Simulation summary

We ran DFT (r2SCAN) on an In atom (bonded to 5 O; 3.71 Å from the defect) at an O vacancy holding one H (charge +1; as H on metal; the missing O was bonded to 2 In and 2 Zn; nearest metals Zn at 2.0 Å, Zn at 2.1 Å, In at 2.1 Å, In at 2.4 Å and Zn at 3.4 Å) in In-Zn-O in the amorphous phase (In:Zn at. ratio 1:2) (remark: not checked against measurements; a learned potential made the glass; without the cell's charged background, about 0.2 eV higher per unit of positive charge; with the core hole its sign may differ) and found that its initial-state chemical shift of the In 1s binding energy from its mean in the defect-free film is 0.16 eV and its ΔE_B(In 1s, initial state) with respect to the same site in the defect-free cell is 0.01 eV.

We ran HSE06-D3(BJ)//r²SCAN+rVV10 on the reaction H(g) + Cl* → HCl(g) (abstraction by a radical) at a surface Si atom at a step's edge on otherwise H-covered 4H-SiC(000-1) with bilayer steps (a neighbouring Si bears H, 2.62 nm² cell) (remark: r2SCAN+rVV10 missed its lab check on barriers) and found that its forward reaction barrier from the adsorbed state is 0.57 eV, its TS energy vs. separated reactants is 0.52 eV, its reverse activation energy from the adsorbed products is 0.34 eV and its overall activation energy, largest rise from any state to a later one, with desorption included is 0.57 eV.

We ran transition-state theory on rev-vdW-DF2//r²SCAN+rVV10 (no better than guessing on published processes) on the initial uptake of RuO4 after the inhibitor butyl(dimethylamino)dimethylsilane (100 Pa; a layer with a one-molecule gap in each cell wherever it stays, which leaves SiOCH with none) on bare Ru(0001) vs. methylated a-SiO2 as a SiOCH model (2.8 nm⁻² Si-CH3, 1.4 nm⁻² OH) (precursor at 10 Pa) (remark: this method missed its lab check on sticking probabilities; first steps on ideal surfaces, not a film's selectivity; one patch of a glass that a learned potential made; the slab may have a lower form; this approach missed its lab check on selectivity; uptake on Ru(0001) may be too high; uptake on SiOCH may be too low) and found that its log10(R_Ru(0001)/R_SiOCH) for uptake at 150 °C is 13.8, its log10(R_Ru(0001)/R_SiOCH) for uptake at 250 °C is 11.9 and its log10(R_Ru(0001)/R_SiOCH) for uptake at 350 °C is 10.6.

When an In atom (bonded to 6 O at 2.12 to 2.35 Å) in amorphous InGaZnO4 (defect-free, quenched sample 7) is calculated with HSE06 on r²SCAN geometries (remark: such values missed their lab check, which had only other elements; a learned potential made the glass), the indium-115 quadrupolar coupling C_Q is 214 MHz.